{"formula": "the reaction Al(CH3)3* → Al(CH3)2* + CH3* on Mo(321) precovered with 6.3 Br per nm²", "case": "1.11 nm² cell", "xc": "r2SCAN+rVV10//rev-vdW-DF2", "remark": "the same calculation in rev-vdW-DF2 missed its lab check on clean surfaces' barriers; an adsorbed state may be short-lived", "forward activation barrier from the adsorbed reactant [eV]": 0.23}
{"formula": "Rh", "sg": "No. 225", "case": "freestanding 3.08-nm-thick (111)-oriented thin film, slab of 14 atomic layers, ordered O adlayer (8 atoms/nm²) on the top surface, 300 K, transport along [101̄]", "xc": "PBEsol on rescaled r2SCAN geometries", "remark": "not checked against measurements; for the clean film: functionals differ widely on its moments", "fraction of the adsorbate-free film's ballistic conductance along the same lattice direction": 0.833}